## Pd$_{2}$Se$_{3}$ [No. 166], (0001) slab
DFT (r2SCAN) results
meta-GGA (r2SCAN) adsorption energy for *O: 2.119 eV
energy of adsorption of OOH (r²SCAN meta-GGA): 4.42 eV
r2SCAN adsorption energy of O relative to that of OOH: -2.30 eV

## Cu3HfTe4 [P-43m], (100) surface
DFT (r2SCAN) results
meta-GGA (r2SCAN) adsorption energy for *O: 0.57 eV
energy of adsorption of CO (r²SCAN meta-GGA): -1.34 eV
r2SCAN adsorption energy of O relative to that of CO: 1.92 eV